Calculated properties

formula  system  functional  remark  result
bare Si(001)-2×1 surface  reaction Si2H6(g) → Si2H5* + H* (dissociative adsorption) at facing atoms of two dimer rows (bare Si and bare Si), 2.36 nm² surface cell  RPBE//r2SCAN+rVV10  r2SCAN+rVV10 missed its lab check on barriers; a state with two lone dangling bonds may have a lower, spin-polarized form; the saddle may be that of another motion  surface reaction barrier from the adsorbed reactant, E$_{act}$ 0.13 eV; ΔE$_{TS}$ with reactants at infinite separation as reference 0.26 eV; reverse activation barrier E$_a$(rev) 1.47 eV; ΔE‡_overall, largest rise from any state to a subsequent one 0.26 eV
SrTiO$_3$ in the amorphous state  reaction Sr-O + H2O → Sr-OH + H-O of one molecule with one Sr-O bond, at a representative 2.65 Å Sr–O bond, with the attacked Sr coordinated by 7 O, and the leaving O by 1 Ti and 3 Sr at 101°, 116° and 125° to that bond  PBE0-D3(BJ) on r2SCAN+rVV10 geometries  barely checked against measurements; a learned potential made the glass; other bonds change too; probably about 0.2 eV too low, to judge by coupled cluster on molecules; the search is unsure in glasses with a metal; next to no barrier is left with zero-point energy; a higher saddle may lie on the way  reaction barrier measured from the molecule's most stable state beside the bond 0.03 eV
amorphous RuO$_2$ film on Ru(0001) bearing 3.8 OH/nm² (model of the native oxide on Ru)  reaction Ru(tmm)(CO)3 → C7H5O3Ru* + H* (by C-H scission; Ru(tmm)(CO)3 = tricarbonyl(trimethylenemethane)ruthenium), 1.57 nm² supercell  RPBE//r2SCAN+rVV10  r2SCAN+rVV10 missed its lab check on barriers; includes a change of the surface's moments; its electronic state is in doubt; one patch of a glass that a learned potential made; the adsorbed molecule has a nearly broken bond  E$_{TS}$ − E$_{IS}$, with the adsorbed state as initial state (IS) 0.74 eV
low-cristobalite SiO$_2$(101) carrying 4.9 single silanol (≡Si–OH) sites per nm²  etch step (*O)3HfF + HF(g) → (*O)2HfF2···*OH (HF adding across the Hf-O back bond; Hf in place of the reacting Si atom), 1.63 nm² surface cell  RPBE//r2SCAN+rVV10  r2SCAN+rVV10 missed its lab check on barriers; a lower path may exist  E(TS) − E(adsorbed reactants) 0.32 eV; saddle-point energy relative to the separated-reactant asymptote -0.04 eV; backward barrier 0.36 eV
Ru(0001)-(2×2)-O (0.25 ML, hcp sites)  reaction Hf(NMe2)4 → C8H23HfN4* + H* (by C-H scission, on the surface's metal atoms; Hf(NMe2)4 = tetrakis(dimethylamido)hafnium), 1.01 nm² supercell  r2SCAN+rVV10  this method missed its lab check on barriers; crowded by its periodic images  E$_{TS}$ − E$_{IS}$, with the adsorbed state as initial state (IS) 0.69 eV; ΔE‡ relative to the separated reactants -2.54 eV
amorphous HfSiO4  reaction Hf-O + H2O → Hf-OH + H-O of one molecule with one Hf-O bond, at the bond with the lowest transition state found  r2SCAN+rVV10  barely checked against measurements; a learned potential made the glass; probably about 0.2 eV too low, to judge by coupled cluster on molecules; the search is unsure in glasses with a metal; the molecule may have easier ways to react; the attacked bond doesn't fully break  reaction barrier measured from the molecule's most stable state beside the bond 0.47 eV
2×2 Ga adatom structure of clean GaN(000$\bar{1}$)  reaction NH3(g) → NH2* + H* (dissociative adsorption; NH2 goes to the Ga adatom and H to the N rest atom) at an adatom and the nearest rest atom (bare Ga and bare N), 1.05 nm² surface cell  RPBE//r2SCAN+rVV10  r2SCAN+rVV10 missed its lab check on barriers  surface reaction barrier from the adsorbed reactant, E$_{act}$ 0.21 eV; ΔE$_{TS}$ with reactants at infinite separation as reference -0.67 eV; reverse activation barrier E$_a$(rev) 1.68 eV
(01$\bar{1}$2) surface of α-AlF$_3$ at its hexacoordinate site  ligand transfer F* + SiCl3(CH3) → Cl* + SiFCl2(CH3), which hands Cl to a top Al atom (originally bonded to 6 F), 1.92 nm² surface cell  r2SCAN+rVV10  this method missed its lab check on barriers; a higher saddle may lie on the way; the barrier may be largely the molecule's release from another site; the saddle may be that of another motion  forward activation barrier starting from the adsorbed reactant 0.67 eV; saddle-point energy relative to the separated reactants -0.19 eV; transition-state energy relative to the adsorbed products 1.27 eV; overall energy barrier, desorption included (largest energy rise from any state to any later state) 1.29 eV
(001)-(2×1) surface of Ge with a Si surface layer one atom thick, clean away from the reaction site  reaction H* + H* → H2(g) (recombinative desorption) at the two atoms of one dimer (Si-H and Si-H), 2.56 nm² surface cell  RPBE//r2SCAN+rVV10  r2SCAN+rVV10 missed its lab check on barriers  energy barrier 2.28 eV; energy barrier of the reverse surface reaction, from adsorbed products 0.63 eV
clean Si(001)-2×1  reaction AsH3(g) → AsH2* + H* (dissociative adsorption; AsH2 goes to the Si atom and H to the C atom) at the two atoms of one dimer (bare Si and bare C), 2.36 nm² cell  rev-vdW-DF2//r2SCAN+rVV10  r2SCAN+rVV10 missed its lab check on barriers  surface reaction barrier from the adsorbed reactant, E$_{act}$ 0.55 eV; ΔE$_{TS}$ with reactants at infinite separation as reference -0.01 eV; reverse activation barrier E$_a$(rev) 2.39 eV
hydroxylated m-HfO$_2$(001) (7.6 bridging OH nm⁻²)  reaction O-H* + Hf(NMe2)4 → O-Hf(NMe2)3* + HNMe2 (first ligand exchange), 1.06 nm² surface cell  RPBE//r2SCAN+rVV10  r2SCAN+rVV10 missed its lab check on barriers; a barrierless path may exist; a lower path may exist; crowded by its periodic images  surface reaction barrier from the adsorbed reactant, E$_{act}$ -0.24 eV; ΔE$_{TS}$ with reactants at infinite separation as reference 1.36 eV; energy barrier of the reverse surface reaction, from adsorbed products 0.40 eV
amorphous InGaZnO$_4$ with 6.9 OH/nm²  reaction O-H* + O-SiHCl2* → (O)2SiHCl* + HCl (later ligand exchange; following O-H* + SiHCl3 → O-SiHCl2* + HCl; the grafted Si is bonded to one O of the surface), 1.16 nm² surface cell  r2SCAN+rVV10  this method missed its lab check on barriers; may be largely strain; one patch of a glass that a learned potential made; the saddle covers only part of the step  energy barrier 0.57 eV; energy barrier of the reverse surface reaction, from adsorbed products 0.82 eV